1. bare ruthenium(0001), RuO4 adsorbed on a full inhibitor layer of trimethylamine (bound by NMe3 → C3H8N* + ½ H2; 3.2 per nm²), slab cell with a surface area of 1.57 nm²: rev-vdW-DF2//r2SCAN+rVV10 (remark: not checked against measurements) molecular adsorption energy (negative if bound) -3.69 eV